Simulation summary

formula; theory; adsorbate net charge from Bader charge analysis [e]; work function shift on adsorption at 1 adsorbate per 1.02 nm² [eV]; highest adsorbate normal-mode frequency (harmonic approximation) [cm⁻¹]
Ru(OH)F4/Ru(0001); rev-vdW-DF2; -1.36; 0.87; 3557